Computed values

rev-vdW-DF2 run on the reaction CH3NCH* → CH3N* + CH* on Al-terminated θ-CuAl2(001) (remark: not checked against measurements) finished: reaction energy for separately adsorbed reactants and products = -1.17 eV
r²SCAN + SOC + Boltzmann transport with a constant relaxation time run on YNiP (#194), r2SCAN structure (remark: the same calculation in r2SCAN missed its lab check on Hall coefficients for a constant mean free path) finished: ordinary low-field Hall coefficient RH for B ∥ a at 295 K (negative for electrons) = -1.74 ×10⁻¹⁰ m³/C, ordinary Hall resistivity per unit field ρH/B at 295 K for weak B along c (negative for electron-like conduction) = 7.99 ×10⁻¹⁰ m³/C, direction-averaged ordinary low-field Hall coefficient RH at 295 K (negative for electrons) = 1.50 ×10⁻¹⁰ m³/C
transition-state theory on rev-vdW-DF2//r²SCAN+rVV10 run on bare C54-TiSi2(001), MoO2Cl2 adsorbed on a full inhibitor layer of 3-hexyne (bound by hexyne → C6H9* + H*; 2.6 per nm²), less one molecule per cell,, 1.57 nm² cell (remark: not checked against measurements; its electronic state is in doubt; the slab has a lower form; with estimated vibrations) finished: Arrhenius desorption activation energy of the intact molecule at 400 °C = 4.26 eV, log10[k_des,mol (s⁻¹)] at 250 °C = -23.2, log10[k_des,mol (s⁻¹)] at 400 °C = -14.0, log10[k_des,mol (s⁻¹)] at 550 °C = -8.2
ωB97M-V/SMD//B3LYP-D4 run on fourth transition state in the aqueous cleavage of the Si-O bond of SiF3-OSi(OH)3 (a cluster model of SiO2) by HF2⁻, 3 further explicit waters, etchant at 1 mol/L, associative path; at this point: Si-O breaks finished: Wiberg bond order (WBO) of the silicon–oxygen bond to the leaving group = 0.03, central Si atomic charge (IAO) = 2.09 e, IAO-derived partial atomic charge on the O being displaced = -0.93 e
transition-state theory on rev-vdW-DF2//r²SCAN+rVV10 run on clean Mo(110) surface, reaction MoCl5 → MoCl4* + Cl* at a full inhibitor layer of benzenethiol (bound by PhSH → C6H5* + S* + ½ H2; 2.0 per nm²), 1.54 nm² cell, gas at 10 Pa (remark: not checked against measurements; an upper limit; other bonds change too; the inhibitors move aside, over an unknown barrier; with estimated vibrations) finished: log₁₀ of the net reaction rate per surface site (s⁻¹) at 250 °C, side reactions ignored = 4.1, log₁₀ of the net reaction rate per surface site (s⁻¹) at 400 °C, side reactions ignored = 4.1, log₁₀ of the net reaction rate per surface site (s⁻¹) at 550 °C, side reactions ignored = 4.0
DFT (r2SCAN) run on polar orthorhombic (Pca21) ZrO2 with Y on 12.5% of the cation sites and Nb on 12.5% of the cation sites, stress-free, one quasi-random Zr24Y4Nb4O64 cell, single domain, axis 1 the long one and 3 along the polarization as counted from fluorite (remark: not checked against measurements) finished: 33 component of the piezoelectric stress tensor e = -2.08 C m⁻², 31 component of the piezoelectric stress tensor e = -2.99 C m⁻², 32 component of the piezoelectric stress tensor e = -2.44 C m⁻², 15 component of the piezoelectric stress tensor e = -0.43 C m⁻², 24 component of the piezoelectric stress tensor e = 0.82 C m⁻²
LAK + Boltzmann transport with a constant mean free path run on Y5Ge3C (#193), r2SCAN structure (remark: the same calculation in r2SCAN missed its lab check; so anisotropic that a polycrystal's value can lie far from the mean) finished: apparent carrier conc. n_Hall at 295 K (from magnitude of avg. RH) = 1.15 ×10²² cm⁻³, Hall-effect mobility at 295 K per nm of carrier mean free path = 1.73 cm2/V·s
transition-state theory on optB88-vdW//r²SCAN+rVV10 run on hydrogen-terminated 4H-SiC(0001) surface with one H bonded to each topmost Si, reaction Si-H* + MoOCl4 → Si-(MoOCl4·H)*, 0.98 nm² cell, gas at 10 Pa (remark: r2SCAN+rVV10 missed its lab check on sticking probabilities; an electron probably moves on adsorption; on the hexagonally stacked one of this polytype's two terraces; the product can fall back, so it assumes a further step that takes 1 s) finished: log₁₀ of the net reaction rate per surface site (s⁻¹) at 150 °C, side reactions ignored = -14.0, log₁₀ of the net reaction rate per surface site (s⁻¹) at 250 °C, side reactions ignored = -11.6, log₁₀ of the net reaction rate per surface site (s⁻¹) at 350 °C, side reactions ignored = -10.7, log₁₀ of the net reaction rate per surface site (s⁻¹) at 450 °C, side reactions ignored = -10.9
r²SCAN on r²SCAN+rVV10 geometries run on OSG network (SiCOH) of composition Si32C16O48H32 whose bridging units are 25% CH2, one HF molecule (remark: not checked against measurements; the glass is a bond-switching model) finished: median Ea for permeation (highest transition state on the easiest route through the glass vs. the free gas, n = 5 cells) = -0.02 eV, migration barrier from the lowest-energy site to the highest saddle point on the most favorable path through the glass, median across 5 simulation cells = 0.45 eV
B2GP-PLYP-D3(BJ)//ωB97X-D3(BJ) run on gaseous NiH(dmap), name: (1-dimethylamino-2-propoxo)hydridonickel (remark: not checked against measurements; an electronic state is unsure) finished: negative-ion vertical detachment energy = 1.54 eV
B3LYP-D4/C-PCM run on third intermediate in the aqueous cleavage of the Si-N bond of SiF3-N(SiH3)2 (a cluster model of silicon nitride) by water (helped by NH3), 3 further explicit waters, etchant at 1 mol/L, associative path; at this point: adduct finished: internuclear distance of the scissile Si–N bond to the leaving group = 2.008 angstrom, internuclear separation R(Si–O) of the new bond = 1.628 angstrom, ∠(new bond, bond to LG) = 88 deg
r²SCAN+rVV10 run on wurtzite AlN co-doped with B (16.7% of cation sites) and Gd (16.7% of cation sites), stress-free, one quasi-random Al32B8Gd8N48 cell, single domain (remark: this method missed its lab check) finished: d33 piezoelectric coefficient = 8.9 pm/V, d31 piezoelectric coefficient = -4.0 pm/V, d15 piezoelectric coefficient = -4.3 pm/V, d33,f (clamped film, along c) = 5.65 pm/V